Compound	Symmetry	Case	Theory	Remark	Result
Mn4VFeSi2N2	I422	-	r2SCAN	-	net magnetic moment μ 1.0 μ_B/atom
rhombohedral Si3H12AlN	R3m	-	rVV10	-	calculated E_g^dir 4.282 eV
LaCoIr	Imma	at 10 GPa	r2SCAN	without LO-TO splitting	highest phonon wavenumber at q = 0 (without LO–TO splitting) 244 cm^-1
Ti2Ru4Ni2Al3Si	I4mm	-	PBEsol	-	electronic DOS in a window of about ±0.4 eV centered on the Fermi energy 0.378 states/eV per atom
rhombohedral Zr2NbB6	R-3m	-	rMS-RPBEl	-	electronic DOS in a window of about ±0.2 eV centered on the Fermi energy 0.205 states/eV per atom
tetragonal ZrPt2Ni	I4/mmm	-	HISS	-	calculated band gap E_g 0.0 eV
rhombohedral Ag6BiPS6	R3	-	PET-OMAD-S (machine-learned potential)	-	frequency of the lowest Γ-point optical mode (negative values denote imaginary frequencies) 11.93 cm^-1
Au4NiCd	P4/mmm	-	LDA	-	electronic DOS in a window of about ±0.2 eV centered on the Fermi energy 0.396 states/eV per atom